Calculated properties

1. hexagonal Pt2B (space group P6_3/mmc, hexagonal): GGA-PBEsol (remark: without LO-TO splitting) highest optical phonon frequency at Γ 548 1/cm